DFT results

TASK run on rhombohedral LiYSSe [R3m, #160] finished: mh* (harmonic average over directions) = 0.991 m₀
HISS run on Al2P [P-3m1] finished: near-Fermi-level density of states (DOS, window half-width ≈ 0.2 eV) = 0.318 states/eV per atom
PET-OMat-S (machine-learned potential) run on monoclinic ordered Zr0.5Ti0.5O2 [Pc, #7] finished: volume per atom = 11 Å^3/atom
optB88-vdW run on orthorhombic WIrRh2 [Cmcm, #63] (remark: doubtful: it includes the strain energy of another functional's geometry) finished: ΔEf = -0.3 eV atom⁻¹
PET-OMat-S (machine-learned potential) run on trigonal B3As2Sb [P3m1, #156], under biaxial strain of -0.75% in the (10-10) plane finished: mean κ_lat (T = 300 K) = 291.3 W/m·K, κL perpendicular to c at room temperature = 348.9 W/m·K, phonon thermal conductivity along the c-axis at room temperature = 176.0 W/m·K, isotopically pure lattice thermal conductivity κ_pure at room temperature, averaged over x, y and z = 340.9 W/m·K
SOGGA run on layered LiNbO2, under biaxial strain of +1% in the (10-10) plane finished: static dielectric constant = 15
PET-OMat-S (machine-learned potential) run on monoclinic CsAuSe3 [C2/c, #15] finished: ΔEf = -0.5 eV atom⁻¹
MACE-MPA-0 (machine-learned potential) run on ZrNi6Si4 [P-6m2] finished: elastic modulus C44 = 100.4 GPa, Poisson's ratio from the Hill-averaged bulk and shear moduli = 0.302, vL (polycrystal) = 6.410 km/s, aggregate shear-wave velocity VS = 3.412 km/s, Debye temperature ΘD from the average sound velocity = 491.0 K